r²SCAN+rVV10 predicts that YSnVS5 [Pm] (remark: the magnetic order is undecided) has a net magnetic moment μ of 0.23 Bohr magnetons per atom.
r2SCAN meta-GGA predicts that La3ScGe3 [Pnma, orthorhombic] has a net magnetic moment μ of 0.00 Bohr magnetons per atom.
r²SCAN+rVV10 predicts that Na4PdPtTe4 [Pmc21, orthorhombic] has a net magnetic moment μ of 0.00 Bohr magnetons per atom.
r2SCAN meta-GGA gives GaTiN2 [P3m1, trigonal] a net magnetic moment μ of 0.25 Bohr magnetons per atom.